Compound  System  Method  Remark  Bader charge of the reacting Cu atom at the transition state [e]  Bader charge of the reacting Hf atom at the transition state [e]  Bader charge of the reacting N atom at the transition state [e]
bare Cu(111) slab  reaction HfCp(NMe2)3 → Hf(C5H5)(NMe2)2* + NMe2* (HfCp(NMe2)3 = (cyclopentadienyl)tris(dimethylamido)hafnium) at a full inhibitor layer of butanoic acid (bound by nPrCOOH → C4H7O2* + ½ H2; 6.1 per nm²), less one molecule per cell,, 1.48 nm² cell  r2SCAN+rVV10  a surface atom is drawn up, over an unknown barrier; an unconfirmed saddle  0.63  2.23  -1.16